1. MoCl₅_ads + SiH₃_ads → MoCl₄_ads + SiH₃Cl_ads over Mo(111): optB88-vdW//rev-vdW-DF2 (remark: this method puts whole depositions too far uphill) surface reaction energy ΔE, each adsorbate in its own cell 1.15 eV
2. α-quartz SiO2 (P3221), vacancy of Si, charge 0, atom: O with 2 O at 1.45 to 1.46 Å, part of the defect: r2SCAN ΔSCF (remark: such values missed their lab check; less sure, as charge may have moved towards the hole) O 1s core-level binding energy shift from the defect-free crystal 2.92 eV, ΔE_B(O 1s) due to final-state effects (vs. the pristine host) -0.76 eV